DFT results

crystal	symmetry	functional	remark	result
BeCdSn2P4	I-4	PET-OMat-S (machine-learned potential)	-	C44 48.53 GPa; Poisson's ratio (Voigt–Reuss–Hill average) 0.257; v_L (polycrystal) 5.122 km s⁻¹; aggregate shear-wave velocity V_S 2.931 km s⁻¹; Debye temperature derived from elastic moduli 341.0 K
ZrNbSn	I4/mmm	MACE-MPA-0 (machine-learned potential)	-	C44 55.18 GPa; Poisson's ratio (Voigt–Reuss–Hill average) 0.331
ZrZn3 intermetallic	Pm-3m, no. 221	DFT-PBEsol	-	C44 79.03 GPa; isotropically averaged Drude plasma energy 4.779 eV; directionally averaged resistivity–mean free path product 10.51 10⁻¹⁶ Ω m²; Poisson's ratio (Voigt–Reuss–Hill average) 0.295; v_L (polycrystal) 4.895 km s⁻¹; aggregate shear-wave velocity V_S 2.639 km s⁻¹
Nb3Mo3CuAl	R3	MACE-MPA-0 (machine-learned potential)	-	C44 112.3 GPa; Poisson's ratio (Voigt–Reuss–Hill average) 0.299; v_L (polycrystal) 5.932 km s⁻¹; aggregate shear-wave velocity V_S 3.176 km s⁻¹; Debye temperature derived from elastic moduli 418.5 K
lanthanum palladium arsenide LaPdAs	F-43m, no. 216	DFT-PBEsol	-	C44 19.57 GPa; Poisson's ratio (Voigt–Reuss–Hill average) 0.375; v_L (polycrystal) 4.106 km s⁻¹; aggregate shear-wave velocity V_S 1.835 km s⁻¹; Debye temperature derived from elastic moduli 216.0 K
RuCo8	I4/mmm	MACE-MPA-0 (machine-learned potential)	-	C44 141.6 GPa; Poisson's ratio (Voigt–Reuss–Hill average) 0.276; v_L (polycrystal) 6.061 km s⁻¹; aggregate shear-wave velocity V_S 3.374 km s⁻¹; Debye temperature derived from elastic moduli 498.3 K
Ag2NiSn intermetallic	P4/mmm, no. 123	MACE-MPA-0 (machine-learned potential)	-	C44 27.07 GPa; Poisson's ratio (Voigt–Reuss–Hill average) 0.378
TaTi2Mo5	I4/mmm	EAM (force field)	-	C44 102.2 GPa; Poisson's ratio (Voigt–Reuss–Hill average) 0.303; v_L (polycrystal) 5.884 km s⁻¹; aggregate shear-wave velocity V_S 3.130 km s⁻¹; Debye temperature derived from elastic moduli 411.2 K
indium gallium aluminum arsenide InGa2Al2As5	I-4m2, no. 119	PET-OMAD-S (machine-learned potential)	-	C44 43.02 GPa; Poisson's ratio (Voigt–Reuss–Hill average) 0.279; Vickers hardness predicted by an empirical model 4.931 GPa; v_L (polycrystal) 4.731 km s⁻¹; aggregate shear-wave velocity V_S 2.621 km s⁻¹; Debye temperature derived from elastic moduli 302.0 K
hafnium aluminum selenide HfAlSe	P4/nmm, no. 129	MACE-MPA-0 (machine-learned potential)	-	C44 63.19 GPa; Poisson's ratio (Voigt–Reuss–Hill average) 0.281
titanium tungsten oxide TiW2O8	P-3m1, no. 164	PET-OMat-S+D3(BJ) (machine-learned potential)	doubtful: the cell is unstable against strain in DFT	C44 6.10 GPa; Poisson's ratio (Voigt–Reuss–Hill average) 0.395
gallium tin telluride Ga2SnTe	I-42d, no. 122	DFT-PBEsol	-	C44 29.78 GPa; Poisson's ratio (Voigt–Reuss–Hill average) 0.269; v_L (polycrystal) 3.702 km s⁻¹; aggregate shear-wave velocity V_S 2.082 km s⁻¹; Debye temperature derived from elastic moduli 223.0 K
Ba1 Cd2 La4 O10 Sr1	I422, no. 97	SevenNet-l3i5+D3(BJ) (machine-learned potential)	-	C44 5.15 GPa; Poisson's ratio (Voigt–Reuss–Hill average) 0.393
scandium gallium oxide ScGaO3	R32, no. 155	PET-MAD-S 1.6 (machine-learned potential)	-	C44 84.13 GPa; Poisson's ratio (Voigt–Reuss–Hill average) 0.308; v_L (polycrystal) 7.995 km s⁻¹; aggregate shear-wave velocity V_S 4.210 km s⁻¹; Debye temperature derived from elastic moduli 636.4 K
Hf4ZnC2S	P-6m2	MACE-MPA-0 (machine-learned potential)	-	C44 84.66 GPa; Poisson's ratio (Voigt–Reuss–Hill average) 0.229; v_L (polycrystal) 4.720 km s⁻¹; aggregate shear-wave velocity V_S 2.798 km s⁻¹; Debye temperature derived from elastic moduli 367.8 K
Ge1 Ni2 Ru2 Si1	P4mm, no. 99	DFT-PBEsol	-	C44 66.14 GPa; maximum local spin moment 0.566 μB; isotropically averaged Drude plasma energy 3.395 eV; intraband plasma energy for polarisation parallel to the basal plane 3.574 eV; Drude ħω_p (c-axis component) 3.005 eV; directionally averaged resistivity–mean free path product 10.62 10⁻¹⁶ Ω m²